- Ni9O10 (space group P-1): r2SCAN+U+rVV10 total magnetic moment per atom 0.00 Bohr magnetons per atom
- monoclinic Ni1 S6 Ta2 (space group C2/m, #12): r2SCAN+rVV10 total magnetic moment per atom 0.00 Bohr magnetons per atom